{"compound": "TiTa", "space_group": "Cmmm, #65", "system": "uniaxially strained by -0.8% along [100]", "method": "PET-OMAD-S (machine-learned potential)", "volume [Å3/atom]": 17.0}